First-principles data

## SnMoO₄ (Cmmm, no. 65)
r2SCAN meta-GGA results
D_calc: 6.52 g/cm3

## ordered TaTe₀.₅S₁.₅ (Imm2, no. 44)
r2SCAN+rVV10 results
D_calc: 7.49 g/cm3